Computed values

With DD-RSH-CAM, we obtain for substitutional Na on the Mo site in 2H-molybdenum ditelluride [#194] (remark: this charge state isn't settled) a nearest-neighbor Na-Te distance (charge state -3) of 2.87 Å and a displacement of Na from the lattice site in charge state -3 of 0.08 Å.